Relaxed structures from a DFT study of V on Si's site at the threading edge (a-type) dislocation in SiC (P63mc)

They can include metastable forms and reference structures, such as a clean host or a free molecule. Learned potentials proposed many of the starting structures, and made any amorphous part.

The defect in the perfect supercell (C240Si239V, net moment 1 μB), relaxed in r2SCAN:
480
Lattice="15.3883 -15.992 0 15.3883 15.992 0 0 0 10.0766" pbc="T T T"
Si 16.92 -13.32 0.003
Si 24.62 -5.331 -0.001
Si 23.081 -2.665 -0.001
Si 26.157 -2.667 0
Si 3.081 -0.01 0.004
Si 21.542 0 -0.001
Si 24.617 0 0
Si 27.691 -0.002 0.001
Si 30.761 -0.009 0.008
Si 23.081 2.665 -0.001
Si 26.158 2.665 -0.001
Si 10.771 7.995 -0.001
Si 13.849 7.995 -0.001
Si 16.927 7.995 -0.001
Si 12.309 10.658 0
Si 15.388 10.659 0
Si 13.844 13.321 0.001
C 13.848 -13.326 1.887
C 16.927 -13.319 1.894
C 12.31 -10.661 1.887
C 15.387 -10.658 1.884
C 18.469 -10.657 1.885
C 7.695 -7.997 1.887
C 10.772 -7.996 1.887
C 13.849 -7.995 1.887
C 16.927 -7.995 1.886
C 20.006 -7.994 1.887
C 6.157 -5.332 1.887
C 9.234 -5.331 1.887
C 12.311 -5.33 1.887
C 15.388 -5.33 1.887
C 18.466 -5.33 1.887
C 21.544 -5.33 1.887
C 24.62 -5.331 1.888
C 4.619 -2.668 1.885
C 7.696 -2.666 1.886
C 10.773 -2.665 1.887
C 13.85 -2.665 1.887
C 16.927 -2.665 1.887
C 20.004 -2.665 1.887
C 23.081 -2.665 1.888
C 26.158 -2.667 1.889
C 3.084 -0.004 1.894
C 6.16 0 1.885
C 9.236 0 1.887
C 12.312 0 1.887
C 15.389 0 1.887
C 18.466 0 1.887
C 21.542 0 1.888
C 24.619 0 1.889
C 27.694 -0.001 1.889
C 30.769 -0.004 1.896
C 4.619 2.666 1.885
C 7.696 2.666 1.887
C 10.773 2.665 1.887
C 13.85 2.665 1.887
C 16.927 2.665 1.888
C 20.005 2.665 1.888
C 23.082 2.665 1.888
C 26.159 2.665 1.888
C 6.157 5.331 1.887
C 9.234 5.33 1.887
C 12.311 5.33 1.888
C 15.389 5.331 1.888
C 18.466 5.331 1.888
C 21.544 5.331 1.888
C 24.621 5.33 1.888
C 7.695 7.996 1.887
C 10.772 7.995 1.888
C 13.85 7.995 1.888
C 16.927 7.996 1.888
C 20.005 7.996 1.887
C 12.309 10.659 1.889
C 15.388 10.66 1.888
C 18.466 10.661 1.888
C 13.846 13.323 1.889
C 16.927 13.325 1.887
Si 15.387 -14.215 2.518
Si 13.85 -11.549 2.518
Si 16.928 -11.541 2.515
Si 9.233 -8.885 2.518
Si 12.311 -8.884 2.518
Si 15.388 -8.882 2.517
Si 18.467 -8.882 2.518
Si 21.544 -8.884 2.518
Si 7.695 -6.22 2.518
Si 10.773 -6.219 2.518
Si 13.85 -6.218 2.518
Si 16.927 -6.218 2.518
Si 20.005 -6.218 2.518
Si 23.082 -6.219 2.519
Si 6.157 -3.555 2.517
Si 9.234 -3.554 2.518
Si 12.311 -3.553 2.518
Si 15.389 -3.553 2.518
Si 18.466 -3.553 2.518
Si 21.543 -3.553 2.519
Si 24.619 -3.555 2.519
Si 1.539 -0.89 2.518
Si 4.625 -0.892 2.515
Si 7.698 -0.889 2.518
Si 10.774 -0.888 2.518
Si 13.851 -0.888 2.518
Si 16.927 -0.888 2.518
Si 20.004 -0.888 2.519
Si 23.08 -0.889 2.519
Si 26.156 -0.89 2.52
Si 29.231 -0.893 2.521
Si 3.08 1.778 2.514
Si 6.157 1.777 2.517
Si 9.235 1.777 2.518
Si 12.312 1.777 2.518
Si 15.389 1.777 2.518
Si 18.466 1.777 2.519
Si 21.543 1.777 2.519
Si 24.62 1.777 2.519
Si 27.698 1.776 2.52
Si 4.618 4.443 2.517
Si 7.695 4.442 2.518
Si 10.773 4.442 2.518
Si 13.85 4.442 2.519
Si 16.928 4.442 2.519
Si 20.005 4.442 2.519
Si 23.082 4.442 2.519
Si 26.16 4.442 2.519
Si 9.233 7.107 2.519
Si 12.311 7.107 2.519
Si 15.389 7.107 2.519
Si 18.466 7.107 2.519
Si 21.544 7.107 2.518
Si 10.77 9.771 2.519
Si 13.849 9.772 2.519
Si 16.927 9.772 2.519
Si 20.006 9.772 2.518
Si 12.308 12.436 2.52
Si 15.387 12.437 2.52
Si 18.467 12.438 2.518
C 15.388 -14.215 4.413
C 13.85 -11.55 4.413
C 16.929 -11.537 4.403
C 9.234 -8.885 4.413
C 12.311 -8.884 4.413
C 15.388 -8.882 4.412
C 18.467 -8.88 4.412
C 21.544 -8.883 4.413
C 7.696 -6.22 4.413
C 10.773 -6.219 4.413
C 13.85 -6.218 4.412
C 16.927 -6.218 4.412
C 20.005 -6.217 4.412
C 23.082 -6.219 4.413
C 6.158 -3.556 4.412
C 9.235 -3.554 4.412
C 12.312 -3.554 4.412
C 15.389 -3.553 4.413
C 18.466 -3.553 4.413
C 21.543 -3.553 4.413
C 24.619 -3.555 4.414
C 1.538 -0.889 4.413
C 4.628 -0.893 4.403
C 7.699 -0.889 4.412
C 10.775 -0.889 4.412
C 13.851 -0.888 4.413
C 16.927 -0.888 4.413
C 20.004 -0.888 4.413
C 23.08 -0.889 4.413
C 26.156 -0.89 4.414
C 29.23 -0.893 4.413
C 3.081 1.779 4.407
C 6.157 1.777 4.412
C 9.235 1.777 4.413
C 12.312 1.777 4.413
C 15.389 1.777 4.413
C 18.466 1.777 4.413
C 21.543 1.777 4.413
C 24.62 1.777 4.414
C 27.698 1.776 4.415
C 4.618 4.444 4.412
C 7.695 4.442 4.413
C 10.773 4.442 4.413
C 13.85 4.442 4.413
C 16.927 4.442 4.413
C 20.005 4.442 4.413
C 23.083 4.442 4.413
C 26.16 4.442 4.413
C 9.233 7.107 4.413
C 12.311 7.107 4.413
C 15.389 7.107 4.413
C 18.466 7.108 4.413
C 21.544 7.107 4.413
C 10.77 9.771 4.414
C 13.849 9.772 4.414
C 16.927 9.773 4.414
C 20.006 9.773 4.413
C 12.307 12.435 4.414
C 15.387 12.438 4.415
C 18.467 12.439 4.413
Si 13.849 -13.327 5.038
Si 16.929 -13.316 5.019
Si 12.311 -10.661 5.037
Si 15.389 -10.658 5.035
Si 18.469 -10.656 5.036
Si 7.695 -7.997 5.037
Si 10.772 -7.996 5.037
Si 13.85 -7.994 5.036
Si 16.928 -7.994 5.036
Si 20.006 -7.993 5.037
Si 6.157 -5.332 5.036
Si 9.234 -5.331 5.036
Si 12.311 -5.33 5.036
Si 15.389 -5.33 5.036
Si 18.466 -5.329 5.036
Si 21.544 -5.33 5.037
Si 24.62 -5.331 5.037
Si 4.62 -2.667 5.035
Si 7.697 -2.666 5.036
Si 10.773 -2.665 5.036
Si 13.85 -2.665 5.037
Si 16.927 -2.665 5.037
Si 20.004 -2.665 5.037
Si 23.081 -2.665 5.037
Si 26.157 -2.667 5.038
Si 3.088 -0.004 5.019
Si 6.162 0 5.036
Si 9.237 0 5.036
Si 12.313 0 5.037
Si 15.389 0 5.037
Si 18.465 0 5.037
Si 21.542 0 5.037
Si 24.618 0 5.038
Si 27.693 -0.001 5.04
Si 4.619 2.666 5.036
Si 7.697 2.666 5.037
Si 10.773 2.665 5.037
Si 13.85 2.665 5.037
Si 16.927 2.665 5.037
Si 20.005 2.665 5.037
Si 23.082 2.665 5.037
Si 26.159 2.665 5.038
Si 6.157 5.332 5.037
Si 9.234 5.33 5.037
Si 12.311 5.33 5.037
Si 15.389 5.331 5.037
Si 18.466 5.331 5.037
Si 21.544 5.331 5.037
Si 24.621 5.33 5.037
Si 7.694 7.996 5.037
Si 10.771 7.995 5.037
Si 13.849 7.995 5.037
Si 16.927 7.996 5.037
Si 20.005 7.996 5.037
Si 12.309 10.659 5.038
Si 15.388 10.66 5.038
Si 18.467 10.661 5.037
Si 13.846 13.322 5.04
Si 16.927 13.326 5.038
Si 15.384 15.989 5.033
C 13.847 -13.326 6.927
C 16.942 -13.254 6.893
C 12.31 -10.66 6.925
C 15.386 -10.653 6.924
C 18.477 -10.646 6.925
C 7.695 -7.997 6.925
C 10.772 -7.995 6.925
C 13.849 -7.993 6.925
C 16.928 -7.993 6.925
C 20.008 -7.99 6.925
C 6.158 -5.333 6.925
C 9.234 -5.331 6.925
C 12.311 -5.33 6.925
C 15.389 -5.33 6.925
C 18.466 -5.329 6.925
C 21.544 -5.329 6.926
C 24.62 -5.332 6.926
C 4.622 -2.672 6.924
C 7.697 -2.666 6.925
C 10.774 -2.665 6.925
C 13.85 -2.665 6.925
C 16.927 -2.665 6.925
C 20.004 -2.665 6.926
C 23.08 -2.665 6.926
C 26.155 -2.668 6.927
C 3.148 -0.024 6.893
C 6.174 0.001 6.925
C 9.241 0 6.925
C 12.314 0 6.925
C 15.389 0 6.925
C 18.465 0 6.926
C 21.541 0 6.926
C 24.613 0 6.926
C 27.679 -0.002 6.928
C 30.704 -0.042 6.918
C 4.625 2.67 6.926
C 7.699 2.667 6.925
C 10.775 2.665 6.926
C 13.851 2.665 6.926
C 16.927 2.665 6.926
C 20.004 2.665 6.926
C 23.081 2.665 6.926
C 26.157 2.665 6.927
C 6.159 5.334 6.925
C 9.235 5.331 6.926
C 12.312 5.33 6.926
C 15.389 5.33 6.926
C 18.466 5.33 6.926
C 21.544 5.331 6.926
C 24.621 5.331 6.926
C 7.695 7.997 6.926
C 10.771 7.994 6.926
C 13.849 7.995 6.926
C 16.928 7.995 6.926
C 20.005 7.995 6.926
C 12.306 10.655 6.926
C 15.387 10.659 6.927
C 18.467 10.659 6.926
C 13.838 13.31 6.928
C 16.927 13.324 6.927
Si 12.308 -12.436 7.557
Si 15.386 -12.431 7.555
Si 18.479 -12.421 7.559
Si 10.771 -9.772 7.557
Si 13.847 -9.769 7.556
Si 16.93 -9.769 7.555
Si 20.012 -9.764 7.556
Si 9.233 -7.108 7.556
Si 12.31 -7.106 7.556
Si 15.389 -7.106 7.556
Si 18.467 -7.105 7.556
Si 21.546 -7.104 7.557
Si 4.619 -4.447 7.556
Si 7.696 -4.443 7.556
Si 10.773 -4.442 7.556
Si 13.85 -4.441 7.556
Si 16.927 -4.441 7.556
Si 20.005 -4.441 7.557
Si 23.082 -4.442 7.557
Si 26.158 -4.445 7.558
Si 3.083 -1.783 7.555
Si 6.16 -1.777 7.556
Si 9.236 -1.777 7.556
Si 12.312 -1.777 7.556
Si 15.389 -1.777 7.556
Si 18.465 -1.776 7.557
Si 21.542 -1.777 7.557
Si 24.618 -1.777 7.558
Si 27.693 -1.78 7.559
V 1.537 0.887 7.556
Si 4.638 0.891 7.559
Si 7.705 0.89 7.556
Si 10.777 0.889 7.556
Si 13.851 0.889 7.557
Si 16.927 0.889 7.557
Si 20.003 0.889 7.557
Si 23.078 0.889 7.557
Si 26.149 0.888 7.559
Si 29.215 0.888 7.56
Si 6.162 3.557 7.556
Si 9.236 3.554 7.556
Si 12.312 3.554 7.557
Si 15.389 3.554 7.557
Si 18.466 3.554 7.557
Si 21.543 3.554 7.557
Si 24.62 3.554 7.557
Si 7.697 6.221 7.557
Si 10.773 6.218 7.557
Si 13.85 6.218 7.557
Si 16.927 6.218 7.557
Si 20.005 6.219 7.557
Si 23.082 6.219 7.557
Si 9.233 8.884 7.557
Si 12.309 8.881 7.558
Si 15.388 8.882 7.557
Si 18.467 8.883 7.557
Si 21.545 8.883 7.556
Si 13.844 11.54 7.559
Si 16.928 11.546 7.557
Si 15.376 14.195 7.56
C 15.385 -12.435 9.45
C 3.079 -1.782 9.45
C 12.308 -12.438 9.452
C 18.466 -12.436 9.453
C 10.771 -9.772 9.451
C 13.847 -9.771 9.45
C 16.928 -9.771 9.45
C 20.008 -9.77 9.45
C 9.233 -7.107 9.451
C 12.31 -7.106 9.451
C 15.388 -7.107 9.451
C 18.467 -7.107 9.451
C 21.545 -7.106 9.451
C 4.618 -4.445 9.45
C 7.695 -4.443 9.451
C 10.772 -4.442 9.451
C 13.85 -4.442 9.451
C 16.927 -4.442 9.451
C 20.005 -4.442 9.451
C 23.082 -4.442 9.452
C 26.159 -4.444 9.452
C 6.157 -1.777 9.45
C 9.234 -1.777 9.451
C 12.311 -1.777 9.451
C 15.389 -1.777 9.451
C 18.466 -1.777 9.451
C 21.543 -1.777 9.452
C 24.619 -1.777 9.452
C 27.696 -1.779 9.453
C 1.53 0.883 9.523
C 4.619 0.887 9.453
C 7.698 0.889 9.45
C 10.774 0.889 9.451
C 13.851 0.889 9.451
C 16.927 0.889 9.451
C 20.004 0.889 9.452
C 23.08 0.889 9.452
C 26.154 0.889 9.453
C 29.228 0.887 9.455
C 6.157 3.555 9.45
C 9.235 3.554 9.451
C 12.312 3.554 9.451
C 15.389 3.554 9.451
C 18.466 3.554 9.452
C 21.543 3.554 9.452
C 24.62 3.554 9.452
C 7.696 6.22 9.451
C 10.773 6.218 9.452
C 13.85 6.218 9.452
C 16.928 6.219 9.452
C 20.005 6.219 9.451
C 23.082 6.219 9.451
C 9.233 8.884 9.452
C 12.31 8.882 9.452
C 15.388 8.883 9.452
C 18.466 8.883 9.451
C 21.544 8.883 9.451
C 13.847 11.544 9.453
C 16.927 11.547 9.452
C 15.382 14.207 9.455
Si 13.846 -13.327 10.075
Si 12.31 -10.661 10.075
Si 15.387 -10.658 10.073
Si 18.468 -10.658 10.074
Si 7.695 -7.997 10.075
Si 10.772 -7.996 10.075
Si 13.849 -7.994 10.074
Si 16.928 -7.995 10.074
Si 20.006 -7.994 10.075
Si 6.157 -5.332 10.075
Si 9.234 -5.331 10.075
Si 12.311 -5.33 10.075
Si 15.389 -5.33 10.075
Si 18.466 -5.33 10.075
Si 21.544 -5.33 10.075
Si 4.619 -2.669 10.073
Si 7.696 -2.666 10.074
Si 10.773 -2.665 10.075
Si 13.85 -2.665 10.075
Si 16.927 -2.665 10.075
Si 20.004 -2.665 10.075
Si 6.159 0 10.074
Si 9.236 0 10.075
Si 12.312 0 10.075
Si 15.389 0 10.075
Si 18.465 0 10.075
Si 4.618 2.666 10.074
Si 7.696 2.666 10.075
Si 10.773 2.665 10.075
Si 13.85 2.665 10.075
Si 16.927 2.665 10.075
Si 20.004 2.665 10.075
Si 6.157 5.332 10.075
Si 9.234 5.33 10.075
Si 12.311 5.33 10.075
Si 15.389 5.33 10.075
Si 18.466 5.33 10.075
Si 21.544 5.331 10.075
Si 24.621 5.331 10.075
Si 7.695 7.996 10.075
Si 20.005 7.995 10.075
Si 18.466 10.66 10.075
Si 16.926 13.324 10.075

The defect in the perfect supercell (C240Si239V, charge +1), relaxed in r2SCAN:
480
Lattice="15.3883 -15.992 0 15.3883 15.992 0 0 0 10.0766" pbc="T T T"
Si 13.847 -13.295 0.007
Si 16.93 -13.295 0.007
Si 12.308 -10.652 0
Si 18.468 -10.651 0
Si 15.388 -10.647 -0.001
Si 13.849 -7.99 -0.001
Si 16.927 -7.99 -0.001
Si 24.617 -5.334 -0.001
Si 4.629 -2.673 -0.001
Si 23.077 -2.667 -0.001
Si 26.147 -2.673 -0.001
Si 3.107 -0.014 0.007
Si 6.166 -0.003 0
Si 24.611 -0.003 0
Si 27.669 -0.014 0.007
Si 4.622 2.668 -0.001
Si 26.154 2.668 -0.001
Si 12.303 10.653 0
Si 15.388 10.654 -0.001
Si 18.473 10.653 0
Si 13.823 13.308 0.007
Si 16.954 13.308 0.007
C 13.846 -13.322 1.888
C 16.93 -13.322 1.888
C 12.309 -10.659 1.887
C 15.388 -10.659 1.888
C 18.467 -10.659 1.887
C 7.694 -7.997 1.887
C 10.771 -7.995 1.887
C 13.849 -7.995 1.888
C 16.927 -7.995 1.888
C 20.005 -7.995 1.887
C 6.156 -5.332 1.887
C 9.233 -5.331 1.887
C 12.311 -5.33 1.888
C 15.388 -5.33 1.888
C 18.466 -5.33 1.887
C 21.543 -5.331 1.887
C 24.62 -5.332 1.888
C 4.619 -2.667 1.888
C 7.696 -2.666 1.887
C 10.772 -2.665 1.887
C 13.85 -2.665 1.887
C 16.927 -2.665 1.887
C 20.004 -2.665 1.887
C 23.081 -2.666 1.888
C 26.157 -2.667 1.888
C 0 0 1.891
C 3.083 0 1.888
C 6.158 0 1.887
C 9.234 0 1.887
C 12.311 0 1.887
C 15.388 0 1.887
C 18.465 0 1.887
C 21.542 0 1.887
C 24.618 0 1.888
C 27.693 0 1.888
C 4.618 2.666 1.887
C 7.695 2.665 1.887
C 10.772 2.665 1.887
C 13.849 2.665 1.887
C 16.927 2.665 1.887
C 20.004 2.665 1.887
C 23.082 2.665 1.887
C 26.159 2.666 1.887
C 6.156 5.331 1.887
C 9.233 5.33 1.887
C 12.311 5.33 1.887
C 15.388 5.33 1.887
C 18.466 5.33 1.887
C 21.544 5.33 1.887
C 24.621 5.331 1.887
C 7.694 7.995 1.887
C 10.771 7.995 1.887
C 13.849 7.995 1.887
C 16.927 7.995 1.887
C 20.005 7.995 1.887
C 12.309 10.658 1.888
C 15.388 10.66 1.887
C 18.467 10.659 1.887
C 13.846 13.321 1.888
C 16.93 13.321 1.888
Si 15.388 -14.189 2.515
Si 13.847 -11.538 2.521
Si 16.93 -11.538 2.521
Si 9.233 -8.883 2.519
Si 12.309 -8.879 2.519
Si 15.388 -8.878 2.519
Si 18.467 -8.879 2.519
Si 21.544 -8.883 2.519
Si 7.697 -6.22 2.519
Si 10.773 -6.218 2.519
Si 13.849 -6.216 2.519
Si 16.927 -6.216 2.519
Si 20.004 -6.218 2.519
Si 23.08 -6.22 2.519
Si 6.161 -3.557 2.519
Si 9.236 -3.554 2.519
Si 12.312 -3.553 2.519
Si 15.388 -3.552 2.519
Si 18.465 -3.553 2.519
Si 21.54 -3.554 2.519
Si 24.615 -3.557 2.519
Si 1.562 -0.902 2.515
Si 4.629 -0.893 2.521
Si 7.7 -0.89 2.519
Si 10.774 -0.889 2.519
Si 13.85 -0.888 2.519
Si 16.926 -0.888 2.519
Si 20.002 -0.889 2.519
Si 23.077 -0.89 2.519
Si 26.148 -0.893 2.521
Si 29.215 -0.902 2.515
Si 3.085 1.781 2.519
Si 6.16 1.777 2.519
Si 9.236 1.777 2.519
Si 12.312 1.776 2.519
Si 15.388 1.776 2.519
Si 18.465 1.776 2.519
Si 21.541 1.777 2.519
Si 24.616 1.777 2.519
Si 27.692 1.781 2.519
Si 4.619 4.445 2.519
Si 7.696 4.443 2.519
Si 10.772 4.441 2.519
Si 13.85 4.441 2.519
Si 16.927 4.441 2.519
Si 20.004 4.441 2.519
Si 23.081 4.443 2.519
Si 26.157 4.445 2.519
Si 9.232 7.106 2.519
Si 12.31 7.105 2.519
Si 15.388 7.105 2.519
Si 18.467 7.105 2.519
Si 21.544 7.106 2.519
Si 10.768 9.769 2.519
Si 13.848 9.768 2.519
Si 16.929 9.768 2.519
Si 20.009 9.769 2.519
Si 12.301 12.429 2.521
Si 15.388 12.429 2.519
Si 18.475 12.429 2.521
C 15.388 -14.215 4.408
C 13.849 -11.548 4.413
C 16.927 -11.548 4.413
C 9.233 -8.885 4.413
C 12.311 -8.884 4.413
C 15.388 -8.883 4.413
C 18.466 -8.883 4.413
C 21.543 -8.885 4.413
C 7.695 -6.22 4.413
C 10.772 -6.219 4.413
C 13.849 -6.219 4.413
C 16.927 -6.219 4.413
C 20.004 -6.219 4.413
C 23.082 -6.22 4.413
C 6.157 -3.555 4.413
C 9.234 -3.554 4.413
C 12.311 -3.554 4.413
C 15.388 -3.554 4.413
C 18.465 -3.554 4.413
C 21.543 -3.554 4.413
C 24.62 -3.555 4.413
C 1.54 -0.889 4.408
C 4.619 -0.89 4.413
C 7.695 -0.889 4.413
C 10.772 -0.889 4.413
C 13.85 -0.888 4.413
C 16.927 -0.888 4.413
C 20.004 -0.889 4.413
C 23.081 -0.889 4.413
C 26.158 -0.89 4.413
C 29.237 -0.889 4.408
C 3.078 1.777 4.411
C 6.156 1.777 4.413
C 9.233 1.777 4.413
C 12.311 1.777 4.413
C 15.388 1.777 4.413
C 18.466 1.777 4.413
C 21.543 1.777 4.413
C 24.621 1.777 4.413
C 27.698 1.777 4.411
C 4.617 4.442 4.413
C 7.694 4.442 4.413
C 10.772 4.442 4.413
C 13.849 4.442 4.413
C 16.927 4.442 4.413
C 20.005 4.442 4.413
C 23.082 4.442 4.413
C 26.16 4.442 4.413
C 9.232 7.107 4.413
C 12.31 7.107 4.413
C 15.388 7.107 4.413
C 18.466 7.107 4.413
C 21.544 7.107 4.413
C 10.771 9.772 4.413
C 13.849 9.772 4.413
C 16.927 9.772 4.413
C 20.006 9.772 4.413
C 12.308 12.436 4.413
C 15.388 12.437 4.411
C 18.468 12.437 4.413
Si 13.845 -13.322 5.031
Si 16.932 -13.322 5.03
Si 12.307 -10.657 5.037
Si 15.388 -10.656 5.037
Si 18.469 -10.657 5.037
Si 7.694 -7.996 5.037
Si 10.771 -7.994 5.037
Si 13.849 -7.993 5.037
Si 16.928 -7.993 5.037
Si 20.006 -7.994 5.037
Si 6.157 -5.333 5.037
Si 9.234 -5.331 5.037
Si 12.311 -5.329 5.037
Si 15.388 -5.329 5.037
Si 18.466 -5.329 5.037
Si 21.542 -5.331 5.037
Si 24.619 -5.333 5.037
Si 4.621 -2.668 5.037
Si 7.697 -2.666 5.037
Si 10.773 -2.665 5.037
Si 13.85 -2.665 5.037
Si 16.927 -2.665 5.037
Si 20.003 -2.665 5.037
Si 23.079 -2.666 5.037
Si 26.155 -2.668 5.037
Si 0 0 5.022
Si 3.085 0.001 5.03
Si 6.161 0 5.037
Si 9.236 0 5.037
Si 12.312 0 5.037
Si 15.388 0 5.037
Si 18.465 0 5.037
Si 21.54 0 5.037
Si 24.615 0 5.037
Si 27.692 0.001 5.031
Si 4.622 2.668 5.036
Si 7.697 2.666 5.037
Si 10.773 2.665 5.037
Si 13.85 2.665 5.037
Si 16.927 2.665 5.037
Si 20.003 2.665 5.037
Si 23.079 2.666 5.037
Si 26.155 2.668 5.036
Si 6.158 5.332 5.037
Si 9.234 5.33 5.037
Si 12.311 5.329 5.037
Si 15.388 5.329 5.037
Si 18.465 5.329 5.037
Si 21.542 5.33 5.037
Si 24.619 5.332 5.037
Si 7.694 7.996 5.037
Si 10.771 7.993 5.037
Si 13.849 7.992 5.037
Si 16.927 7.992 5.037
Si 20.005 7.993 5.037
Si 12.309 10.656 5.037
Si 15.388 10.655 5.036
Si 18.468 10.656 5.037
Si 13.847 13.32 5.031
Si 16.929 13.32 5.03
C 13.85 -13.324 6.923
C 16.927 -13.324 6.923
C 12.31 -10.66 6.926
C 15.388 -10.66 6.925
C 18.466 -10.66 6.926
C 7.694 -7.996 6.926
C 10.772 -7.996 6.926
C 13.849 -7.995 6.926
C 16.927 -7.995 6.926
C 20.005 -7.996 6.926
C 6.156 -5.331 6.926
C 9.233 -5.331 6.926
C 12.311 -5.33 6.926
C 15.388 -5.33 6.926
C 18.466 -5.33 6.926
C 21.543 -5.331 6.926
C 24.62 -5.331 6.926
C 4.618 -2.667 6.925
C 7.695 -2.666 6.926
C 10.772 -2.665 6.926
C 13.849 -2.665 6.926
C 16.927 -2.665 6.926
C 20.004 -2.665 6.926
C 23.081 -2.666 6.926
C 26.158 -2.667 6.925
C 0 0 6.925
C 3.08 -0.002 6.923
C 6.157 -0.001 6.925
C 9.234 0 6.926
C 12.311 0 6.926
C 15.388 0 6.926
C 18.465 0 6.926
C 21.543 0 6.926
C 24.62 -0.001 6.926
C 27.697 -0.002 6.923
C 4.617 2.665 6.925
C 7.695 2.665 6.925
C 10.772 2.665 6.926
C 13.85 2.665 6.926
C 16.927 2.665 6.926
C 20.005 2.665 6.926
C 23.082 2.665 6.926
C 26.16 2.665 6.926
C 6.155 5.331 6.926
C 9.233 5.33 6.926
C 12.311 5.33 6.926
C 15.388 5.33 6.926
C 18.466 5.33 6.926
C 21.544 5.33 6.926
C 24.621 5.331 6.926
C 7.694 7.996 6.926
C 10.771 7.995 6.926
C 13.849 7.995 6.926
C 16.927 7.995 6.926
C 20.005 7.995 6.926
C 12.31 10.66 6.926
C 15.388 10.661 6.925
C 18.467 10.66 6.926
C 13.847 13.325 6.923
C 16.93 13.325 6.923
Si 1.549 0.894 7.529
Si 29.228 0.894 7.529
Si 15.388 14.203 7.529
Si 12.305 -12.433 7.554
Si 15.388 -12.431 7.552
Si 18.471 -12.433 7.554
Si 10.769 -9.77 7.556
Si 13.848 -9.768 7.556
Si 16.928 -9.768 7.556
Si 20.007 -9.77 7.556
Si 9.233 -7.107 7.557
Si 12.31 -7.105 7.557
Si 15.388 -7.105 7.557
Si 18.466 -7.105 7.557
Si 21.544 -7.107 7.557
Si 4.62 -4.446 7.556
Si 7.696 -4.443 7.557
Si 10.773 -4.442 7.557
Si 13.85 -4.441 7.557
Si 16.927 -4.441 7.557
Si 20.004 -4.442 7.557
Si 23.08 -4.443 7.557
Si 26.157 -4.446 7.556
Si 3.084 -1.781 7.552
Si 6.16 -1.778 7.556
Si 9.236 -1.777 7.557
Si 12.312 -1.777 7.557
Si 15.388 -1.776 7.557
Si 18.465 -1.777 7.557
Si 21.541 -1.777 7.557
Si 24.616 -1.778 7.556
Si 27.692 -1.781 7.553
Si 4.624 0.89 7.554
Si 7.698 0.889 7.556
Si 10.774 0.888 7.557
Si 13.85 0.888 7.557
Si 16.926 0.888 7.557
Si 20.003 0.888 7.557
Si 23.078 0.889 7.556
Si 26.153 0.89 7.554
Si 6.159 3.555 7.556
Si 9.235 3.554 7.557
Si 12.312 3.553 7.557
Si 15.388 3.553 7.557
Si 18.465 3.553 7.557
Si 21.541 3.554 7.557
Si 24.617 3.555 7.556
Si 7.696 6.219 7.557
Si 10.772 6.217 7.557
Si 13.85 6.216 7.557
Si 16.927 6.216 7.557
Si 20.004 6.217 7.557
Si 23.081 6.219 7.557
Si 9.232 8.883 7.557
Si 12.31 8.88 7.556
Si 15.388 8.88 7.556
Si 18.467 8.88 7.556
Si 21.544 8.883 7.557
Si 13.847 11.542 7.554
Si 16.929 11.542 7.554
C 15.388 -12.432 9.449
C 18.469 -12.434 9.45
C 3.083 -1.78 9.449
C 27.693 -1.781 9.449
C 1.581 0.912 9.435
C 4.622 0.889 9.45
C 29.197 0.912 9.436
C 16.93 11.544 9.45
C 15.388 14.168 9.436
C 12.307 -12.434 9.45
C 10.77 -9.772 9.451
C 13.848 -9.77 9.451
C 16.928 -9.77 9.451
C 20.006 -9.772 9.451
C 9.233 -7.108 9.451
C 12.31 -7.107 9.451
C 15.388 -7.106 9.451
C 18.466 -7.107 9.451
C 21.544 -7.108 9.451
C 4.618 -4.445 9.451
C 7.695 -4.443 9.451
C 10.772 -4.442 9.451
C 13.849 -4.442 9.451
C 16.927 -4.442 9.451
C 20.004 -4.442 9.451
C 23.081 -4.443 9.451
C 26.158 -4.445 9.451
C 6.158 -1.778 9.451
C 9.234 -1.777 9.451
C 12.311 -1.777 9.451
C 15.388 -1.777 9.451
C 18.465 -1.777 9.451
C 21.542 -1.777 9.451
C 24.618 -1.778 9.451
C 7.696 0.889 9.451
C 10.773 0.888 9.451
C 13.85 0.888 9.451
C 16.927 0.889 9.451
C 20.004 0.888 9.451
C 23.08 0.889 9.451
C 26.154 0.889 9.45
C 6.156 3.554 9.451
C 9.233 3.554 9.451
C 12.311 3.554 9.451
C 15.388 3.553 9.451
C 18.466 3.553 9.451
C 21.543 3.553 9.451
C 24.621 3.554 9.451
C 7.694 6.219 9.451
C 10.772 6.218 9.451
C 13.85 6.218 9.451
C 16.927 6.218 9.451
C 20.005 6.218 9.451
C 23.082 6.219 9.451
C 9.232 8.883 9.451
C 12.31 8.882 9.451
C 15.388 8.883 9.451
C 18.466 8.882 9.451
C 21.544 8.883 9.451
C 13.847 11.544 9.45
V 0 0 10.034
Si 7.695 -7.997 10.075
Si 10.771 -7.993 10.075
Si 20.005 -7.993 10.075
Si 6.16 -5.334 10.075
Si 9.235 -5.331 10.075
Si 12.311 -5.329 10.075
Si 15.388 -5.328 10.075
Si 18.465 -5.329 10.075
Si 21.541 -5.331 10.075
Si 7.7 -2.667 10.075
Si 10.774 -2.665 10.075
Si 13.85 -2.664 10.075
Si 16.926 -2.664 10.075
Si 20.002 -2.665 10.075
Si 9.237 -0.001 10.075
Si 12.312 0 10.075
Si 15.388 0 10.075
Si 18.464 0 10.075
Si 21.539 -0.001 10.075
Si 7.697 2.666 10.075
Si 10.773 2.665 10.075
Si 13.85 2.665 10.075
Si 16.927 2.665 10.075
Si 20.003 2.665 10.075
Si 23.079 2.666 10.075
Si 6.157 5.332 10.075
Si 9.234 5.33 10.075
Si 12.311 5.329 10.075
Si 15.388 5.329 10.075
Si 18.466 5.329 10.075
Si 21.543 5.33 10.075
Si 24.619 5.332 10.075
Si 7.693 7.995 10.075
Si 10.77 7.993 10.075
Si 13.849 7.992 10.075
Si 16.928 7.992 10.075
Si 20.007 7.993 10.075
